Formula; Symmetry; System; Method; Remark; Result
PdCu5V2; C222, No. 21; -; PBEsol; not the ground state; volume 12.3 Å3/atom
Li4K4SeSTe2; I4mm, No. 107; -; BLYP+D3(BJ); -; largest normal-mode wavenumber at the simulation cell's Brillouin-zone center 434.5 cm-1
NbZr3N2; Amm2, No. 38; -; PET-MAD-S 1.6 (machine-learned potential); -; enthalpy of formation -1.32 eV atom⁻¹
AuSrSb; P-6m2, No. 187; -; HSE06; -; θ_D^el 201.0 K
RhNaTl2F6; Fm-3m, No. 225; -; PET-OMAD-S (machine-learned potential); -; bulk modulus 47 GPa
Zr3S3Se2Te; R3, No. 146; -; HSE06+D3(BJ); -; lowest zone-center optical phonon frequency (negative if imaginary) 71.71 cm-1
GaCdCuS3; Cm, No. 8; -; PET-OMAD-S (machine-learned potential); -; lowest zone-center optical phonon frequency (negative if imaginary) 57.17 cm-1
RbCsAs2F8; C2, No. 5; -; PBEsol; -; "mean bond length at the Cs site for 10-fold coordination 3.215 Å; mean bond length at the Rb site for 10-fold coordination 3.117 Å"
Cr6ZnSi; P4/mmm; -; rMS-RPBEl; doubtful; enthalpy of formation 0.01 eV atom⁻¹
GaPd4; Cmmm, No. 65; -; PET-OMat-S (machine-learned potential); without LO-TO splitting; ω_max(Γ) 227 cm-1
wurtz-stannite CdAg2SiS4; -; under +2.4% shear between [010] and [100]; r2SCAN; -; "E_strain 0.552 meV/atom; shear stress 0.331 GPa"
CrSi2; P4/mmm, No. 123; -; PET-OMat-S (machine-learned potential); not the ground state; lowest zone-center optical phonon frequency (negative if imaginary) 198.5 cm-1
La4Ge2Br3Cl; Cm; -; r2SCAN0; -; calculated smallest direct gap 1.534 eV
Mg4PbTe2SSe2; Cm, No. 8; -; r2SCAN; -; effective mass of electrons 0.48 m₀
Bi6La3SbAs2; C2/m, No. 12; biaxially strained by -0.5% in the (010) plane; HSE06; -; "DOS within ~0.4 eV of E_F 0.469 states/eV per atom; E_strain 0.547 meV/atom; ⟨σ_∥⟩ (tension positive) -0.607 GPa"
Zn3MgSe4; P-43m, No. 215; -; PBEsol on HSE06 bands + spin-orbit coupling; -; "directionally averaged electron mobility at 300 K 568.2 cm²/(V s); direction-averaged hole drift mobility at 300 K 46.37 cm²/(V s)"
Ga3Tl2P3S3; Pm, No. 6; -; TASK; doubtful; hole effective mass (harmonic mean over directions) 1.232 m₀
TiTaZn2; P4/mmm; -; r2SCAN+rVV10; -; volume 15.4 Å3/atom
AgCoZr4; P4/mmm, No. 123; -; EAM (force field); -; volume 19.9 Å3/atom
CuY2ScN; P4/mmm; -; PBEsol; -; enthalpy of formation -0.79 eV atom⁻¹
BaCaMg; Imma; -; PBEsol; -; volume 40.2 Å3/atom
ZrP2O6F2; P-3m1, No. 164; biaxially strained by +3% in the (0001) plane; PBEsol; -; calculated smallest direct gap 3.811 eV
Ta2Fe2Te5Se; Pm, No. 6; -; rVV10; -; "mixing energy relative to FeTaTe3 and FeTaSe3 in the P21/m structure 9.876 meV/atom; Poisson's ratio (Voigt–Reuss–Hill average) 0.251"
GaAlSSe2; Cc, No. 9; -; r2SCAN+D4; doubtful: it includes the strain energy of another functional's geometry; mixing energy relative to Ga2SSe2 and Al2SSe2 in the I41md structure 2.995 meV/atom
RuIrMn2Y2Ge4; C222, No. 21; -; HSE06; -; "DOS within ~0.4 eV of E_F 0.343 states/eV per atom; spin polarization P close to the Fermi level 23.69 %; largest local spin magnetic moment μ_spin 3.956 Bohr magnetons; mixing energy relative to YMnRuGe2 and YMnIrGe2 in the I-4m2 structure 1.438 meV/atom"
Al3Ni5; Cmmm, No. 65; biaxially strained by +2% in the (100) plane; optB88-vdW; -; volume 11.9 Å3/atom
orthorhombic SiS2; -; uniaxial strain ∥ [100]: +1.5%; rVV10; doubtful: it relaxed to a cell whose proportions differ from the given one's by over 8%; lowest zone-center optical phonon frequency (negative if imaginary) 78.62 cm-1
Ti4PtLi; P4/mmm; -2.4% biaxial strain in the (110) plane, other dimensions held; PET-OMat-S (machine-learned potential); -; "E_strain 9.718 meV/atom; ⟨σ_∥⟩ (tension positive) -3.959 GPa"
InScS2; R-3m, No. 166; -; r2SCAN; -; "hole effective mass (harmonic mean over directions) 0.292 m₀; ΔE (vs. R3m phase) -7.69 meV/atom"
Cu3AgIr; Cm, No. 8; -; r2SCAN; -; "shortest Ag–X distance (X in the first shell) 2.680 Å; longest Ag–neighbour distance in the first coordination sphere 2.746 Å"
Ta2Y3La2O12; C2/m, No. 12; -; SevenNet-l3i5 (machine-learned potential); -; bulk modulus 143 GPa
InYS2; R-3m, No. 166; -; HSE06; without LO-TO splitting; ω_max(Γ) 267 cm-1